{"compound": "FeF3", "space_group": "I4_1/amd, #141", "system": "Mg substitutional on Fe, 1 in 8", "method": "DFT-r2SCAN", "substitution energy [eV]": -1.36}